Computed values

* C9H7N3OSe (P-1): LC-ωPBE computed energy gap 8.64 eV
* TaW3S4Se4 (Imm2), -2.4% (010) biaxial strain: GFN1-xTB (tight binding) computed energy gap 0.00 eV
* Pt5InGe (P4/mmm), -0.75% (001) biaxial strain: HSE06 computed energy gap 0.00 eV
* Hf2SnSSe5 (P3m1), +2% biaxial strain in the (0001) plane: rev-vdW-DF2 computed energy gap 0.42 eV
* C14H4S12 (P-1): rVV10 computed energy gap 0.97 eV
* Nb8CuNi3Al12 (R-3m): vdW-DF-cx computed energy gap 0.00 eV
* HfZr3S6Se2 (R-3m), on the lattice of TiZr3S6Se2: r2SCAN computed energy gap 0.33 eV
* Ta5V2 (I4/mmm): r2SCAN computed energy gap 0.00 eV